First-principles data

indium phosphide (P63mc), WZ, (10-10)[-12-10] shear loading, other σ_ij = 0
functional: r²SCAN
remark: this method missed its lab check
ideal shear strength (ISS) taken as the first peak in true stress: 5.89 GPa
normalized ideal shear strength τ_max/G: 0.173

Ti5Si3 (P63/mcm), S trapped at a vacancy of Si, S next to 9 Ti and 2 Si, including the vacancy's formation, S taken from H2S with release of H2, removed Si referred to the pure element
functional: r²SCAN
remark: not checked against measurements
E_sol (no ZPE): -0.63 eV
ZPE-corrected solution energy: -0.72 eV